* a 3-atom Ir cluster on α-cristobalite SiO2(101) with 4.9 Si-H per nm², lowest form found, including any reaction with the surface: rev-vdW-DF2 (remark: the same calculation in r2SCAN+rVV10 missed its lab check; may include a change of the surface itself; it reacts with the surface, and a lower structure may well be missing) binding energy per atom against isolated adatoms (positive if bound) 1.67 eV
* monoclinic HfO2 (P21/c), C on O's site, on the O site with 3 Hf neighbours at a mean 2.08 Å, net spin 1 μB at charge +1 and 0 μB at charge 0, in a metastable form at charge 0: HSE06 + one-dimensional multiphonon theory (remark: it has rearranged away from the named sites; one charge is never the lowest (negative U); the carrier changes its orbital on the way; other routes probably dominate; depends on where the coupling is taken; such values missed their lab check badly, and real capture can be far faster) direct multiphonon capture cross-section at 300 K (electron capture at charge +1) 1.8e-18 cm², direct multiphonon capture cross-section at 150 K (electron capture at charge +1) 8.4e-19 cm², direct multiphonon capture cross-section at 450 K (electron capture at charge +1) 4.5e-18 cm², direct multiphonon capture coefficient at 300 K (electron capture at charge +1) 1.7e-11 cm³/s, activation energy of the capture cross-section near 300 K (electron capture at charge +1) 0.05 eV
* surface reaction SiCl<sub>3</sub>I* → SiCl<sub>2</sub>I* + Cl* on the Ni-terminated δ-Ni<sub>2</sub>Si(100) surface (axes b < a < c): r²SCAN+rVV10//rev-vdW-DF2 (remark: not checked against measurements; a bond is so stretched that an adsorbate may be little more than its pieces) reaction energy (each species adsorbed separately) -1.54 eV
* Br<sub>2</sub> on the bare NiAl(110) surface, coverage 1.08 per nm², reacted: split into 2 × Br (on Al and Ni), 1 Br-Br bond opened: vdW-DF2 shortest bond from adsorbate Br to surface Al 2.49 Å
* gas-phase reaction HF + Si(OCH3)(OSiH3)3 → Si(OH)(OSiH3)3 + CH3F, second reactant: a molecular model of a methoxy group; surface modeled: silica: ωB97M-V//ωB97X-D3(BJ) Eckart tunneling factor at the highest transition state (100 °C) 1.6, Eckart tunneling factor at the highest transition state (200 °C) 1.3, Eckart tunneling factor at the highest transition state (300 °C) 1.2, Eckart tunneling factor at the highest transition state (400 °C) 1.1
* ditantalum nitride (P-31m, No. 162), Ru interstitial migration: HSE06 on r²SCAN geometries (remark: not checked against measurements; a lower, disordered structure isn't counted; a hybrid on so coarse a k-mesh is unreliable in a metal) migration barrier (within the (001) plane) 0.72 eV
* wurtzite-type AlN with boron substituted on 8.33% of the cation sites, (0001) epitaxial film, 0% biaxial strain, alloy modeled by one Al<sub>44</sub>B<sub>4</sub>N<sub>48</sub> SQS: r²SCAN+rVV10 (remark: not checked against measurements) static permittivity perpendicular to c (at fixed strain) 8.15, static permittivity along c (at fixed strain) 9.61
* copper dialuminide (I4/mcm, No. 140), randomly distributed O interstitials, c = 11.9/100 per lattice site, no phonons, direction-averaged: r²SCAN + Kubo-Greenwood on PBEsol geometries (remark: not checked against measurements; a cell changed shape, which a film might not allow) residual resistivity 60.7 μΩ cm, residual resistivity per defect concentration 5.1 μΩ cm per % of sites
* pseudomorphic Zn on bare TiC(100): RPBE (remark: the same calculation in r2SCAN+rVV10 missed its lab check on wetting) energy per atom to add monolayer 1 from the unstrained bulk metal (negative if it wets) 0.08 eV, energy per atom to add monolayer 2 from the unstrained bulk metal 0.00 eV, energy per atom to add monolayer 3 from the unstrained bulk metal -0.01 eV, change in surface energy from the first monolayer, against the bulk metal 0.13 J/m², binding energy per atom of the first monolayer against free atoms (positive if bound) 0.66 eV
* strained H/GaN(0001) (ε<sub>∥</sub> = −3.0%, H-covered away from the active site), reaction CH3* + H* → CH4(g) (recombinative desorption) at two neighbouring top atoms (Ga-CH3 and Ga-H), three out of four top-layer atoms carry H, 0.99 nm² simulation cell: RPBE//r²SCAN+rVV10 (remark: not checked against measurements) reaction energy (to the separated products) 1.40 eV, reaction energy (to the adsorbed products, before desorption) 1.75 eV, desorption energy of the gaseous product -0.35 eV
* Co(0001) with 4.8 I per nm² on its terrace, etch step *CoI + *I → CoI2(g) (the Co is an adatom, and takes I from the terrace), 0.84 nm² cell: rev-vdW-DF2//r²SCAN+rVV10 (remark: not checked against measurements; other bonds change too; the open-shell product is less sure) desorption energy of the gaseous product 3.23 eV, desorption energy of the gaseous product (from its lowest adsorbed form found) 3.28 eV
* WCl<sub>5</sub> on the chlorinated rutile TiO<sub>2</sub>(110) surface carrying 2.6 terminal and 2.6 bridging Cl atoms per nm², molecular adsorbate, areal density 0.87 nm⁻²: rev-vdW-DF2//r²SCAN+rVV10 (remark: not checked against measurements; the gap nearly closes, so it's sensitive to the cell and method; depends on the slab's thickness) adsorption energy (negative if bound) -1.01 eV
* hydrolysis in liquid water of the Si–O linkage of a Si(OSiH<sub>3</sub>)<sub>2</sub>(CH<sub>3</sub>)-OSiH<sub>3</sub> cluster representing a low-dielectric-constant organosilicate, pure water, 3 explicit water molecules added, via the associative pathway: ωB97M-V/C-PCM//B3LYP-D4 (remark: this method missed its lab check) Gibbs energy barrier at 25 °C (largest rise from the reactants or any minimum reached first) 123.5 kJ/mol, log10 of the Eyring rate per bond in s⁻¹ (25 °C, in pure water) -8.8
* amorphous In-Ga-Zn-O (In:Ga:Zn = 2:1:2), O atom (neighbours Zn at 1.94 Å (which has 4 O), Zn at 2.05 Å (4 O), In at 2.15 Å (6 O), In at 2.21 Å (5 O)), quenched, defect-free, sample ID 4: r²SCAN ΔSCF (remark: not checked against measurements; a learned potential made the glass) core-level O 1s binding-energy shift (relative to its element's mean in the defect-free film) 0.02 eV
* bare (10-10) face of AlN, P atom (bonded to 3 H, and to Al of the surface) of intact adsorbed PH3, surface coverage 1.08 nm⁻²: HSE06 ΔSCF on r²SCAN+rVV10 geometries (remark: not checked against measurements) core-level P 2p3/2 binding-energy shift (relative to P bonded to 3 H in gaseous PH3) -0.26 eV
* germanium, C in an interstitial position (C<sub>i</sub>), total spin moment of 1 μB in the +1 charge state and 0 μB in the 0 charge state: DD-r²SCAN (remark: the spin is unsure; such values missed their lab check) vertical emission energy if radiative (electron capture at charge +1) 0.29 eV, vertical photoionization energy (electron release from charge 0) 0.66 eV, vertical photoionization energy (hole release from charge +1) 0.42 eV
* wurtzite-type GaN with yttrium substituted on 16.7% of the cation sites, (0001) film, -1% biaxial strain, one Ga<sub>40</sub>Y<sub>8</sub>N<sub>48</sub> SQS, lowest-barrier unconstrained switching path found, 48 f.u.: HSE06 on r²SCAN+rVV10 geometries theoretical band gap (at the transition state) 3.0 eV
* amorphous InZnO_x (In/Zn = 2/1), Zn atom (bonded to 4 O; 3.98 Å from the defect) at an O vacancy holding one H (charge +1; as H on metal; the missing O was bonded to 3 In; nearest metals In at 2.0 Å, In at 2.1 Å, In at 2.8 Å, In at 3.3 Å and In at 3.7 Å): r²SCAN (remark: not checked against measurements; a learned potential made the glass; without the cell's charged background, about 0.2 eV higher per unit of positive charge; with the core hole its sign may differ) initial-state Zn 1s binding-energy shift (relative to its element's mean in the defect-free film) 0.35 eV, initial-state Zn 1s binding-energy shift (relative to the same atom without the defect) 0.23 eV
* bare W(110), reaction HfCp(NMe2)3 → C11H22HfN3* + H* (by C-H scission; HfCp(NMe2)3 = (cyclopentadienyl)tris(dimethylamido)hafnium) at a full inhibitor layer of C6H6 (bound by C6H6 → C6H5* + ½ H2; 2.7 per nm²), 1.48 nm² cell: r²SCAN+rVV10 reacting C-H distance at the transition state 1.95 Å, reacting H-W distance at the transition state 1.87 Å, reacting C-W distance at the transition state 3.75 Å
* the gas-phase protolysis Rh(CH2CHCH2)(CO)2 + HI → RhI(CO)2 + CH3CHCH2: transition-state theory with Eckart tunneling on ωB97M-V//ωB97X-D3(BJ) (remark: this method missed its lab check on rates) log10 of the reaction probability per collision (100 °C, high-pressure limit) -7.3, log10 of the reaction probability per collision (200 °C, high-pressure limit) -6.8, log10 of the reaction probability per collision (300 °C, high-pressure limit) -6.4, log10 of the reaction probability per collision (400 °C, high-pressure limit) -6.1
* rock salt-type AlN:Zn,Mo (6.25% Zn, 2.08% Mo, relative to all cations), zero stress, one Al<sub>44</sub>Zn<sub>3</sub>MoN<sub>48</sub> special quasirandom structure (SQS): HSE06 on r²SCAN+rVV10 geometries (remark: this method missed its lab check) theoretical band gap (counting any defect levels) 1.7 eV
* P21/c-phase Hf<sub>0.5</sub>Zr<sub>0.5</sub>O<sub>2</sub> with 3.12% of cation sites Y, 3.12% of cation sites Ga and 1.56% of O sites vacant to compensate charge, zero stress, one Hf<sub>15</sub>Zr<sub>15</sub>YGaO<sub>63</sub> special quasirandom structure (SQS): r²SCAN+rVV10 monoclinic angle 99.2 degrees, volume per cation site 34.72 Å³
* system of two uncharged Cr atoms in free space, lowest state found, φ defined by V(r) = (Z_1Z_2e²/4πε_0r)φ(r): scalar-relativistic r²SCAN (remark: not checked against measurements) screening function (0.5 Å apart) 0.0632, screening function (0.6 Å apart) 0.0381, screening function (0.7 Å apart) 0.0232, screening function (0.8 Å apart) 0.0145, screening function (0.9 Å apart) 0.00918, screening function (1 Å apart) 0.00571
* wurtzite-type Al<sub>0.67</sub>Sc<sub>0.33</sub>N with lutetium substituted on 12.5% of the cation sites, zero pressure, one Al<sub>26</sub>Sc<sub>16</sub>Lu<sub>6</sub>N<sub>48</sub> SQS, single-domain state: LDA (remark: not checked against measurements) elastic constant C11 280 GPa, elastic constant C12 165 GPa, elastic constant C13 142 GPa, elastic constant C33 152 GPa, elastic constant C44 107 GPa